Calculated properties

crystal, space group, case, functional, remark, result
NiSi2, Fm-3m, Ni on Si's site, r2SCAN + dilute-defect thermodynamics, not checked against measurements; the real crystal may never be dilute in its defects, effective formation energy at low temperature (stoichiometric crystal) 1.31 eV
"Cl-adsorbed Mo(110) (θ = 1.2 Cl/nm², initially adsorbate-free surface)", -, 0.84 nm² slab cell, RPBE//r2SCAN+rVV10, r2SCAN+rVV10 missed its lab check on level shifts, work function 4.35 eV; change in work function from the unmodified surface -0.03 eV
bixbyite In2O3, -, "Sc(In), charge +1, spin 1/2, on the In site with 6 O at a mean 2.19 Å, about C1 symmetry, nucleus: Sc with 6 O at 2.06 to 2.21 Å, part of the defect, 2.19 Å from the atom with the most spin", HSE06 hybrid DFT, transition-metal guests' couplings missed their lab check, principal ⁴⁵Sc hyperfine value (smallest in size) -15.8 MHz; principal ⁴⁵Sc hyperfine value (middle in size) -16.7 MHz; principal ⁴⁵Sc hyperfine value (largest in size) -17.8 MHz; core-polarization part of the isotropic ⁴⁵Sc hyperfine coupling 1.56 MHz
3C-SiC, F-43m, "Na(C), q = +3, Na relaxed off-site, no electron–phonon scattering", HSE06 (partly with r2SCAN force constants) + T-matrix and Boltzmann transport, "the same calculation in r2SCAN missed its lab check on dopants that give free carriers; the defect's scattering is probably a little low; from a small supercell, whose images affect the defect strongly; rough, as an atom is too loosely held to be harmonic", threshold defect concentration (lowering the lattice thermal conductivity at 300 K by 10%) 5e+17 cm⁻³; threshold defect concentration (lowering the lattice thermal conductivity at 300 K by 50%) 2.2e+19 cm⁻³